* (001)-oriented tetragonal Sc₂Ge surface in P4/nmm, #129, 7.4 Å film: HSE03 DOS near EF (about ±0.2 eV) 0.229 states/eV per atom
* (100)-oriented tetragonal Sn₂YMg surface in I4/mmm, #139, 4.5 Å film: SCAN+rVV10 (remark: doubtful: it includes the strain energy of another functional's geometry) specific surface energy 0.9 J/m²